tetragonal NiF$_{2}$(100) deposited on cubic RbBr(100) by r²SCAN+rVV10 with HSE06 band edges -> hole barrier from the film into the substrate -1.38 eV, electron barrier from the substrate into the film -0.75 eV